α-Mo3Gd2O12
functional: r2SCAN+U, with HSE06's ε∞
ω_max(Γ) with LO–TO splitting: 966 cm⁻¹
refractive index for light polarised along the slowest principal axis: 2.00

GaFeBi2O6 [P1, No. 1]
functional: r2SCAN+U, with HSE06's ε∞
ω_max(Γ) with LO–TO splitting: 706 cm⁻¹

MnCa4Se5 [I-4, No. 82]
functional: r2SCAN+rVV10, with HSE06's ε∞
ω_max(Γ) with LO–TO splitting: 268 cm⁻¹

MnZn3S4 [I-42m, No. 121]
functional: r2SCAN, with HSE06's ε∞
ω_max(Γ) with LO–TO splitting: 345 cm⁻¹

TaWO5 [P-1]
functional: r2SCAN+U, with HSE06's ε∞
ω_max(Γ) with LO–TO splitting: 961 cm⁻¹
refractive index for light polarised along the slowest principal axis: 2.72

Ni4MgO8 [R-3m, No. 166]
functional: r2SCAN+U, with HSE06's ε∞
ω_max(Γ) with LO–TO splitting: 683 cm⁻¹
refractive index for light polarised along the slowest principal axis: 2.88

W4Gd2O15 [P2_1/c, No. 14]
functional: r2SCAN+U+rVV10, with HSE06's ε∞
ω_max(Γ) with LO–TO splitting: 1017 cm⁻¹
total width Δω of the hyperbolic spectral ranges: 338 cm⁻¹

MoHfO4 [Cmmm, No. 65]
functional: r2SCAN+U, with HSE06's ε∞
ω_max(Γ) with LO–TO splitting: 792 cm⁻¹